Within HISS, tetragonal HfTiIn in P4/nmm, tetragonal is found to have a DOS within ~0.2 eV of EF of 0.627 states/eV per atom. InAlPAs in P3m1 (-3% uniaxial strain along [1-100]) was studied in DSH, where its theoretical energy band gap equals 1.95 eV. Within r2SCAN, monoclinic K4H2ClBr in P2/m, monoclinic (at p = 6 GPa) (remark: without LO-TO splitting) is found to have a highest-frequency Γ mode without LO–TO splitting of 847 1/cm. Within HSE06, monoclinic InGa3N4 in Pm, monoclinic is found to have an average volume per atom of 12.3 Å³ per atom.